DFT results

clean molybdenum (110) surface, reaction RuCp2 → C10H9Ru* + H* (by C-H scission; RuCp2 = bis(cyclopentadienyl)ruthenium), slab cell with a surface area of 1.12 nm² / r²SCAN+rVV10 (remark: not checked against measurements) / ΔE$_{rxn}$ (separated reactants → adsorbed products): -4.34 eV